Q: What does r²SCAN give for monoclinic W3VNb3 (space group Cm) (remark: doubtful: it includes the strain energy of another functional's geometry)?
A: The energy of mixing ΔE_mix (reference states: V4W3 and Nb4W3, both in space group R-3m) is 24.22 meV/atom.